At the r2SCAN level, the 193Ir Mössbauer spectrum of V6Rh5Ir [C2/m] shows a quadrupole splitting (Ir) of 1.11 mm/s, a field gradient Vzz (Ir) of 6.34 ×10²¹ V/m² and a field gradient's asymmetry (Ir) of 0.94.